Calculated properties

Formula & Space group & Functional & Result \\
\hline
tetragonal CsRb$_{2}$OsO$_{4}$ & I$\bar{4}$m2 & r²SCAN & O 2p orbital occupancy per atom 5.0; normalized first moment of the occupied O 2p projected density of states about the VBM -3.71 eV \\
monoclinic C$_{8}$H$_{6}$N$_{4}$O$_{2}$ & P2$_{1}$/c & r2SCAN+rVV10 & N 2p orbital occupancy per atom 3.2; normalized first moment of the occupied N 2p projected density of states about the VBM -4.83 eV \\
tetragonal Sc$_{2}$Co$_{5}$SnSi$_{2}$ & P4/mbm & r²SCAN & Sn 5p orbital occupancy per atom 3.0; Sn 5p-band center vs. E$_{F}$ (occupied states) -3.77 eV; Si 3p orbital occupancy per atom 3.1; Si 3p-band center vs. E$_{F}$ (occupied states) -4.31 eV \\
chalcopyrite silver selenogallate & - & r2SCAN+rVV10 & Ag 4d orbital occupancy per atom 9.8; normalized first moment of the occupied Ag 4d projected density of states about the VBM -3.29 eV; Ga 4s orbital occupancy per atom 1.0; normalized first moment of the occupied Ga 4s projected density of states about the VBM -7.64 eV; Ga 4p orbital occupancy per atom 1.7; Se 4p orbital occupancy per atom 4.6 \\
alpha-CaAlF5 & C2/c & r²SCAN & Al 3p orbital occupancy per atom 0.5; normalized first moment of the occupied Al 3p projected density of states about the VBM -3.22 eV; F 2p orbital occupancy per atom 5.7; normalized first moment of the occupied F 2p projected density of states about the VBM -1.78 eV \\
Rb2AsF6 & Fm-3m & r²SCAN & Rb 4p orbital occupancy per atom 6.0; normalized first moment of the occupied Rb 4p projected density of states about the VBM -10.60 eV; As 4s orbital occupancy per atom 1.3; normalized first moment of the occupied As 4s projected density of states about the VBM -9.16 eV; As 4p orbital occupancy per atom 1.1; normalized first moment of the occupied As 4p projected density of states about the VBM -7.76 eV \\
tetragonal Sc$_{5}$Rh$_{4}$Sn & P4/mmm & r²SCAN & Sn 5p orbital occupancy per atom 3.0; Sn 5p-band center vs. E$_{F}$ (occupied states) -3.09 eV \\
monoclinic thallium copper carbonate & P2$_{1}$/c & r2SCAN+U & C 2p orbital occupancy per atom 1.4; normalized first moment of the occupied C 2p projected density of states about the VBM -6.33 eV; O 2p orbital occupancy per atom 4.8; normalized first moment of the occupied O 2p projected density of states about the VBM -3.61 eV \\
Ca2Mn2Si4O11(OH)4·2H2O & C2 & r2SCAN+U & O 2p orbital occupancy per atom 5.1; normalized first moment of the occupied O 2p projected density of states about the VBM -4.27 eV \\
orthorhombic FeGeOSe & Pca2$_{1}$ & r²SCAN & Fe 3d orbital occupancy per atom 6.4; normalized first moment of the occupied Fe 3d projected density of states about the VBM -3.06 eV; Ge 4s orbital occupancy per atom 1.6; normalized first moment of the occupied Ge 4s projected density of states about the VBM -6.38 eV; Ge 4p orbital occupancy per atom 1.4; normalized first moment of the occupied Ge 4p projected density of states about the VBM -4.09 eV \\
monoclinic La$_{4}$SnGeTe$_{2}$ & P2/m & r2SCAN+rVV10 & Te 5s orbital occupancy per atom 1.6; Te 5s-band center vs. E$_{F}$ (occupied states) -11.32 eV; Te 5p orbital occupancy per atom 4.5; Te 5p-band center vs. E$_{F}$ (occupied states) -3.06 eV \\
tetragonal Hf$_{2}$FePtBi$_{2}$ & I$\bar{4}$2d & r²SCAN & Bi 6s orbital occupancy per atom 1.6; normalized first moment of the occupied Bi 6s projected density of states about the VBM -11.81 eV; Bi 6p orbital occupancy per atom 3.5; normalized first moment of the occupied Bi 6p projected density of states about the VBM -3.65 eV \\